Computed values

Q: What does SevenNet-0 (machine-learned potential) give for Pd3Sb4 (C2/m)?
A: The GH is 11.47 GPa, the Young's modulus (Voigt–Reuss–Hill average) is 32.92 GPa, the maximum phonon frequency at Γ (simulation cell) is 147.2 1/cm, the Poisson's ratio from the Hill-averaged bulk and shear moduli is 0.435, the longitudinal sound velocity vl (polycrystalline) is 3.382 km s⁻¹ and the speed of sound (shear waves, polycrystal) is 1.150 km s⁻¹.

Q: What does PET-OMAD-S (machine-learned potential) give for YSc2InN4 (#119)?
A: The GH is 117.8 GPa, the Young's modulus (Voigt–Reuss–Hill average) is 290.0 GPa, the elastic stiffness constant C11 is 325.7 GPa, the elastic stiffness constant C12 is 101.0 GPa, the elastic stiffness constant C13 is 109.1 GPa and the elastic stiffness constant C33 is 330.4 GPa.

Task: estimate the PET-OMat-S (machine-learned potential) result for Ni4Si3Ge (#6).
Answer: GH 58.65 GPa, Young's modulus (Voigt–Reuss–Hill average) 156.3 GPa, maximum phonon frequency at Γ (simulation cell) 393.2 1/cm, energy of mixing ΔE_mix (reference states: NiGe and NiSi, both in space group Pnma) 10.68 meV per atom, Poisson's ratio from the Hill-averaged bulk and shear moduli 0.333 and longitudinal sound velocity vl (polycrystalline) 5.995 km s⁻¹

Q: What does Stillinger-Weber (force field) give for zinc-blende CdTe (F-43m)?
A: The GH is 19.92 GPa, the Young's modulus (Voigt–Reuss–Hill average) is 51.71 GPa, the elastic stiffness constant C11 is 63.37 GPa, the elastic stiffness constant C12 is 32.25 GPa, the elastic stiffness constant C44 is 23.50 GPa and the Poisson's ratio from the Hill-averaged bulk and shear moduli is 0.298.
In experiments on CdTe (F-43m), the shear modulus is 14 GPa (polycrystal, 298 K), the Young's modulus is 37 GPa (zincblende), the C11 is 53.8 GPa (zinc blende, 298 K), the C12 is 36.9 GPa (300 K), the C44 is 20.4 GPa (cubic) and the Poisson's ratio is 0.4.

Task: estimate the SevenNet-l3i5 (machine-learned potential) result for NbWMo2Ge4Si4 (#1).
Answer: GH 94.97 GPa, Young's modulus (Voigt–Reuss–Hill average) 245.3 GPa, maximum phonon frequency at Γ (simulation cell) 413.4 1/cm and energy of mixing ΔE_mix (reference states: WMoGe2Si2 and NbMoGe2Si2, both in space group Cm) -1.768 meV per atom

Task: estimate the PET-MAD-S 1.6 (machine-learned potential) result for IrPdGe (P4/nmm).
Answer: GH 45.17 GPa, Young's modulus (Voigt–Reuss–Hill average) 124.4 GPa, elastic stiffness constant C11 222.4 GPa, elastic stiffness constant C12 107.3 GPa, elastic stiffness constant C13 149.9 GPa and elastic stiffness constant C33 311.1 GPa

Task: estimate the MACE-MPA-0 (machine-learned potential) result for ZrTi3Pd4Sn4 (#215).
Answer: GH 38.79 GPa, Young's modulus (Voigt–Reuss–Hill average) 103.9 GPa, maximum phonon frequency at Γ (simulation cell) 214.8 1/cm, energy of mixing ΔE_mix (reference states: TiPdSn and ZrPdSn, both in space group F-43m) 1.562 meV per atom, Poisson's ratio from the Hill-averaged bulk and shear moduli 0.340 and longitudinal sound velocity vl (polycrystalline) 4.554 km s⁻¹

Task: estimate the PET-OMat-S (machine-learned potential) result for Y2AlGa3N6 (#1).
Answer: GH 65.75 GPa, Young's modulus (Voigt–Reuss–Hill average) 172.0 GPa, maximum phonon frequency at Γ (simulation cell) 677.1 1/cm, energy of mixing ΔE_mix (reference states: YAl2N3 and YGa2N3, both in space group Cmc21) 0.302 meV per atom, Poisson's ratio from the Hill-averaged bulk and shear moduli 0.308 and longitudinal sound velocity vl (polycrystalline) 6.761 km s⁻¹

Task: estimate the PBEsol result for Na3PN2O6 (#44).
Answer: GH 10.43 GPa, Young's modulus (Voigt–Reuss–Hill average) 27.50 GPa, maximum phonon frequency at Γ (simulation cell) 1321 1/cm, energy of mixing ΔE_mix (reference states: NaNO2 and NaPO2, both in space group Imm2) 7.039 meV per atom, Poisson's ratio from the Hill-averaged bulk and shear moduli 0.319 and longitudinal sound velocity vl (polycrystalline) 4.227 km s⁻¹

Task: estimate the r2SCAN result for chalcopyrite cadmium silicon arsenide.
Answer: GH 34.72 GPa, Young's modulus (Voigt–Reuss–Hill average) 89.06 GPa, elastic stiffness constant C11 104.9 GPa, elastic stiffness constant C12 49.34 GPa, elastic stiffness constant C13 54.68 GPa and elastic stiffness constant C33 88.64 GPa

Q: What does PBEsol give for MgHg3S4 (P3m1)?
A: The GH is 15.89 GPa, the Young's modulus (Voigt–Reuss–Hill average) is 43.75 GPa, the elastic stiffness constant C11 is 82.52 GPa, the elastic stiffness constant C12 is 52.04 GPa, the elastic stiffness constant C13 is 43.00 GPa and the elastic stiffness constant C33 is 90.17 GPa.

Task: estimate the Stillinger-Weber (force field) result for Cd4Te3S (P-43m).
Answer: GH 23.25 GPa, Young's modulus (Voigt–Reuss–Hill average) 59.78 GPa, energy of mixing ΔE_mix (reference states: CdTe and CdS, both in space group F-43m) 23.63 meV per atom, Poisson's ratio from the Hill-averaged bulk and shear moduli 0.286, longitudinal sound velocity vl (polycrystalline) 3.689 km s⁻¹ and speed of sound (shear waves, polycrystal) 2.021 km s⁻¹